Computed values

[ωB97M-V without VV10//ωB97X-D3(BJ)] gaseous PbF3, name: lead trifluoride: dipole moment = 3.52 D
[LAK on r²SCAN geometries] amorphous indium gallium zinc oxide with an atomic ratio of In:Ga:Zn = 3:1:2, In atom (bonded to 6 O; to 5 O without the defect; 3.45 Å from the defect) at interstitial H (charge -1; as H on metal; nearest metals Zn at 1.7 Å, Zn at 1.7 Å, In at 3.0 Å, In at 3.2 Å and Ga at 3.3 Å) (remark: such values missed their lab check, which had only other elements; a learned potential made the glass; the structure isn't a minimum in HSE06; usually not the lowest form at this charge; includes a lasting rearrangement of the glass): quadrupole coupling C_Q of ¹¹⁵In = 82 MHz
[r2SCAN] interstitial H in amorphous In-Ga-Sn-Zn oxide (In:Ga:Sn:Zn = 2:1:1:2), charge state -1, H bonded to two In atoms (1.87 and 2.16 Å), closest O 2.36 Å away from H (remark: a learned potential made the glass; this method's wavenumbers just missed their lab check): highest harmonic wavenumber of H = 1385 cm-1, Bader charge of H = -0.46 e
[B2GP-PLYP-D3(BJ)//ωB97X-D3(BJ)] cleavage of the Al(NH2)2–NH2 bond in gas-phase Al(NH2)3 (remark: not checked against measurements): bond dissociation energy at 0 K = 4.55 eV
[PBE0-D3(BJ)] the gas-phase reaction Zr(allyl)Cl3 → ZrCl3 + allyl (remark: not checked against measurements): bond dissociation enthalpy at 298 K = 258.3 kJ/mol, reaction entropy at 298 K and 1 bar = 169 J/(mol K)
[HSE06 on r²SCAN geometries] bulk InAs (F-43m) in which 3.7% of the indium sites are occupied by magnesium (impurity density 6.6×10²⁰ cm⁻³), neutral dopants in a periodic supercell, lattice constants fixed at the undoped r2SCAN+rVV10 values, without SOC (remark: this method missed its lab check): theoretical change in the band gap on doping (between the host-like band edges) = 0.049 eV
[r2SCAN] amorphous indium gallium zinc oxide with an atomic ratio of In:Ga:Zn = 2:2:1, O atom (bonded to 1 In and 2 Ga at 1.82 to 2.14 Å), quenched structure 5, no defects (remark: such values missed their lab check; a learned potential made the glass; the sign means little, as η is near 1): quadrupole coupling C_Q of ¹⁷O = -4.70 MHz, field-gradient asymmetry η = 0.97
[ωB97M-V//ωB97X-D3(BJ)] gaseous HfMe(OMe), name: methoxo(methyl)hafnium: Hf 5d share of the extra electron's orbital in the relaxed anion = 92 %, share of the extra electron's orbital in the relaxed anion that lies outside the free atoms' occupied shells = 7 %, root-mean-square radius of the extra electron's orbital in the relaxed anion = 1.7 Å